With r²SCAN, we obtain for Cu4HfS4 in No. 121 a hole-polaron mass m_pol of 2.7 m_0.

Calculations on ZnSnP2 in No. 115 with r²SCAN yield a hole-polaron mass m_pol of 0.38 m_0.

Calculations on Cd2Ge2AsP3 in No. 5 with r²SCAN yield a hole-polaron mass m_pol of 0.24 m_0.

Calculations on AgCd2GaTe4 in I-42m with r2SCAN+rVV10 and r2SCAN yield a hole-polaron mass m_pol of 0.39 m_0.

With r2SCAN+rVV10 and r2SCAN, we obtain for CdS in No. 160 a hole-polaron mass m_pol of 1.5 m_0.

Calculations on MgB7 in Imma with r²SCAN yield a hole-polaron mass m_pol of 1.7 m_0.

Calculations on AgInTeSe in Cc with r2SCAN+rVV10 and r2SCAN yield a hole-polaron mass m_pol of 0.27 m_0.

Calculations on BiSeBr in No. 62 with r2SCAN+rVV10 and r2SCAN yield a hole-polaron mass m_pol of 1.4 m_0.

Calculations on Sr4SbAsO in No. 107 with r2SCAN+rVV10 and r2SCAN yield a hole-polaron mass m_pol of 0.74 m_0.

Calculations on BAsO3 in P21/c with r2SCAN+rVV10 and r2SCAN yield a hole-polaron mass m_pol of 9.7 m_0.

Calculations on AgPdF3 in No. 11 with r²SCAN yield a hole-polaron mass m_pol of 6.2 m_0.

With r²SCAN, we obtain for RhF3 in No. 167 a hole-polaron mass m_pol of 4.2 m_0.

Calculations on MgV2O6 in No. 15 with r²SCAN yield a hole-polaron mass m_pol of 9.0 m_0.

Calculations on CaMg2N2 in No. 164 with r²SCAN yield a hole-polaron mass m_pol of 2.1 m_0.

With r²SCAN, we obtain for Ruddlesden–Popper SrDy2Al2O7 a hole-polaron mass m_pol of 5.3 m_0.

Calculations on CaSc2HfS6 in No. 146 with r²SCAN yield a hole-polaron mass m_pol of 0.93 m_0.